Relaxed structures from a DFT study of Ru (Fm-3m); under a constant hydrostatic tension of 2 GPa, in tension along [111]

They can include metastable forms, forms that only their symmetry keeps from distorting, and reference structures, such as a clean host or a free molecule. Many lattices were held, and may come from another functional.

The crystal (Ru), relaxed in r2SCAN with its tensile strain held at 1% and its other strains free, under a hydrostatic tension of 2 GPa:
{"group": "R-3m", "cell": {"a": 2.677, "c": 6.634}, "sites": [["Ru", "3a", 0, 0, 0]]}

The crystal (Ru), relaxed in r2SCAN with its tensile strain held at 2.5% and its other strains free, under a hydrostatic tension of 2 GPa:
{"group": "R-3m", "cell": {"a": 2.67, "c": 6.733}, "sites": [["Ru", "3a", 0, 0, 0]]}

The crystal (Ru), relaxed in r2SCAN with its tensile strain held at 5% and its other strains free, under a hydrostatic tension of 2 GPa:
{"group": "R-3m", "cell": {"a": 2.66, "c": 6.897}, "sites": [["Ru", "3a", 0, 0, 0]]}

The crystal (Ru), relaxed in r2SCAN with its tensile strain held at 7.5% and its other strains free, under a hydrostatic tension of 2 GPa:
{"group": "R-3m", "cell": {"a": 2.652, "c": 7.061}, "sites": [["Ru", "3a", 0, 0, 0]]}

The crystal (Ru), relaxed in r2SCAN with its tensile strain held at 10% and its other strains free, under a hydrostatic tension of 2 GPa:
{"group": "R-3m", "cell": {"a": 2.644, "c": 7.226}, "sites": [["Ru", "3a", 0, 0, 0]]}

The crystal (Ru), relaxed in r2SCAN with its tensile strain held at 12.5% and its other strains free, under a hydrostatic tension of 2 GPa:
{"group": "R-3m", "cell": {"a": 2.636, "c": 7.39}, "sites": [["Ru", "3a", 0, 0, 0]]}

The crystal (Ru), relaxed in r2SCAN with its tensile strain held at 15% and its other strains free, under a hydrostatic tension of 2 GPa:
{"group": "R-3m", "cell": {"a": 2.628, "c": 7.554}, "sites": [["Ru", "3a", 0, 0, 0]]}

The crystal (Ru), relaxed in r2SCAN with its tensile strain held at 20% and its other strains free, under a hydrostatic tension of 2 GPa:
{"group": "R-3m", "cell": {"a": 2.611, "c": 7.883}, "sites": [["Ru", "3a", 0, 0, 0]]}

The crystal (Ru), relaxed in r2SCAN with its tensile strain held at 22.5% and its other strains free, under a hydrostatic tension of 2 GPa:
{"group": "R-3m", "cell": {"a": 2.604, "c": 8.047}, "sites": [["Ru", "3a", 0, 0, 0]]}

The crystal (Ru), relaxed in r2SCAN with its tensile strain held at 17.5% and its other strains free, under a hydrostatic tension of 2 GPa:
{"group": "R-3m", "cell": {"a": 2.62, "c": 7.718}, "sites": [["Ru", "3a", 0, 0, 0]]}

The crystal (Ru), relaxed in PBEsol with its tensile strain held at 1% and its other strains free, under a hydrostatic tension of 2 GPa:
{"group": "R-3m", "cell": {"a": 2.666, "c": 6.607}, "sites": [["Ru", "3a", 0, 0, 0]]}

The crystal (Ru), relaxed in PBEsol with its tensile strain held at 2.5% and its other strains free, under a hydrostatic tension of 2 GPa:
{"group": "R-3m", "cell": {"a": 2.659, "c": 6.705}, "sites": [["Ru", "3a", 0, 0, 0]]}

The crystal (Ru), relaxed in PBEsol with its tensile strain held at 5% and its other strains free, under a hydrostatic tension of 2 GPa:
{"group": "R-3m", "cell": {"a": 2.649, "c": 6.868}, "sites": [["Ru", "3a", 0, 0, 0]]}

The crystal (Ru), relaxed in PBEsol with its tensile strain held at 7.5% and its other strains free, under a hydrostatic tension of 2 GPa:
{"group": "R-3m", "cell": {"a": 2.641, "c": 7.032}, "sites": [["Ru", "3a", 0, 0, 0]]}

The crystal (Ru), relaxed in PBEsol with its tensile strain held at 10% and its other strains free, under a hydrostatic tension of 2 GPa:
{"group": "R-3m", "cell": {"a": 2.633, "c": 7.195}, "sites": [["Ru", "3a", 0, 0, 0]]}

The crystal (Ru), relaxed in PBEsol with its tensile strain held at 12.5% and its other strains free, under a hydrostatic tension of 2 GPa:
{"group": "R-3m", "cell": {"a": 2.625, "c": 7.359}, "sites": [["Ru", "3a", 0, 0, 0]]}

The crystal (Ru), relaxed in PBEsol with its tensile strain held at 15% and its other strains free, under a hydrostatic tension of 2 GPa:
{"group": "R-3m", "cell": {"a": 2.617, "c": 7.522}, "sites": [["Ru", "3a", 0, 0, 0]]}

The crystal (Ru), relaxed in PBEsol with its tensile strain held at 17.5% and its other strains free, under a hydrostatic tension of 2 GPa:
{"group": "R-3m", "cell": {"a": 2.609, "c": 7.686}, "sites": [["Ru", "3a", 0, 0, 0]]}

The crystal (Ru), relaxed in PBEsol with its tensile strain held at 22.5% and its other strains free, under a hydrostatic tension of 2 GPa:
{"group": "R-3m", "cell": {"a": 2.594, "c": 8.013}, "sites": [["Ru", "3a", 0, 0, 0]]}

The crystal (Ru), relaxed in PBEsol with its tensile strain held at 25% and its other strains free, under a hydrostatic tension of 2 GPa:
{"group": "R-3m", "cell": {"a": 2.586, "c": 8.176}, "sites": [["Ru", "3a", 0, 0, 0]]}

The crystal (Ru), relaxed in PBEsol with its tensile strain held at 20% and its other strains free, under a hydrostatic tension of 2 GPa:
{"group": "R-3m", "cell": {"a": 2.602, "c": 7.849}, "sites": [["Ru", "3a", 0, 0, 0]]}

The crystal (Ru), relaxed in RPBE with its tensile strain held at 1% and its other strains free, under a hydrostatic tension of 2 GPa:
{"group": "R-3m", "cell": {"a": 2.709, "c": 6.714}, "sites": [["Ru", "3a", 0, 0, 0]]}

The crystal (Ru), relaxed in RPBE with its tensile strain held at 2.5% and its other strains free, under a hydrostatic tension of 2 GPa:
{"group": "R-3m", "cell": {"a": 2.703, "c": 6.814}, "sites": [["Ru", "3a", 0, 0, 0]]}

The crystal (Ru), relaxed in RPBE with its tensile strain held at 5% and its other strains free, under a hydrostatic tension of 2 GPa:
{"group": "R-3m", "cell": {"a": 2.694, "c": 6.98}, "sites": [["Ru", "3a", 0, 0, 0]]}

The crystal (Ru), relaxed in RPBE with its tensile strain held at 7.5% and its other strains free, under a hydrostatic tension of 2 GPa:
{"group": "R-3m", "cell": {"a": 2.685, "c": 7.146}, "sites": [["Ru", "3a", 0, 0, 0]]}

The crystal (Ru), relaxed in RPBE with its tensile strain held at 10% and its other strains free, under a hydrostatic tension of 2 GPa:
{"group": "R-3m", "cell": {"a": 2.678, "c": 7.312}, "sites": [["Ru", "3a", 0, 0, 0]]}

The crystal (Ru), relaxed in RPBE with its tensile strain held at 12.5% and its other strains free, under a hydrostatic tension of 2 GPa:
{"group": "R-3m", "cell": {"a": 2.67, "c": 7.478}, "sites": [["Ru", "3a", 0, 0, 0]]}

The crystal (Ru), relaxed in RPBE with its tensile strain held at 15% and its other strains free, under a hydrostatic tension of 2 GPa:
{"group": "R-3m", "cell": {"a": 2.662, "c": 7.645}, "sites": [["Ru", "3a", 0, 0, 0]]}

The crystal (Ru), relaxed in RPBE with its tensile strain held at 20% and its other strains free, under a hydrostatic tension of 2 GPa:
{"group": "R-3m", "cell": {"a": 2.646, "c": 7.977}, "sites": [["Ru", "3a", 0, 0, 0]]}

The crystal (Ru), relaxed in RPBE with its tensile strain held at 22.5% and its other strains free, under a hydrostatic tension of 2 GPa:
{"group": "R-3m", "cell": {"a": 2.639, "c": 8.143}, "sites": [["Ru", "3a", 0, 0, 0]]}

The crystal (Ru), relaxed in RPBE with its tensile strain held at 17.5% and its other strains free, under a hydrostatic tension of 2 GPa:
{"group": "R-3m", "cell": {"a": 2.654, "c": 7.811}, "sites": [["Ru", "3a", 0, 0, 0]]}
